Calculated properties

We ran HSE06 on Bi4Cu2O4Te3 [I4/mmm] and found that its computed E_g (direct) is 0.51 eV, its computed E_gap with SO coupling is 0.00 eV, its ρ_calc is 9.15 g/cc and its E_compound − E_competing phases is 9 meV atom⁻¹.